First-principles data

Within DFT (PBEsol), Li3In2 (space group R-3m) (+1.5% shear strain between [1-100] and [0001]) is found to have an electron-phonon coupling parameter of 0.315 and an electron mean free path (EMFP) at 300 K of 14.84 nm.